formula, symmetry, system, experiment, method, calculated band-gap energy [eV]
ordered Ge0.75Si0.25O2, R-3, -, -, DFT-PBEsol, 1.61
HfSn2S6, C2/m, at 6 GPa, -, DFT (LDA), 0.00
TiPBr, P3m1, -1% biaxial strain in the (0001) plane, -, DFT-HSE06, 1.70
ordered W0.5Mo0.5O3, Pmm2, under biaxial strain of -2% in the (010) plane, -, DFT-PBEsol, 0.20
NbSi2C3, P3m1, fixed TiSi2C3 cell, -, SCAN, 0.00
normal spinel dizinc stannate, Fd-3m, -, -, HSE06@PBE, 2.18
LuGe2, Cmmm, -, "LuGe2 (ZrSi2 type, Cmcm): band gap = 0 eV (a metal, no gap)", optB86b-vdW, 0.00
alpha-cristobalite silicon(IV) oxide, -, at a pressure of 10 GPa, "SiO2 (quartz, P3121) at ambient pressure: band gap = 9.0 eV (approximate)", HSEsol, 7.61
Ga5InN6, P3m1, under biaxial strain of -0.5% in the (0001) plane, -, HSE06@PBE, 1.94
YMnBi2, I4/mmm, -, -, DFT-PBE, 0.00
Sn3Si5Ge8, Cm, Cm order with 29% unlike pairs, -, DFT-PBE, 0.00
LiFe2CuO6, R32, fixed LiOs2CuO6 cell, -, AM05, 0.00